Within r²SCAN+D3(BJ), 1T-hafnium disulfide in No. 164 (+1.5% shear strain between [1-100] and [11-20]) is found to have a lowest Γ-point phonon frequency excluding acoustic modes (imaginary reported as negative) of 155.5 1/cm, an orientation-averaged phonon thermal conductivity at room temperature of 13.43 W/m-K, a κ$_{lat}$ ⊥ c at room temperature of 18.69 W/m-K and an isotropic average of the lattice thermal conductivity tensor at room temperature in the absence of isotopic disorder of 13.53 W/m-K.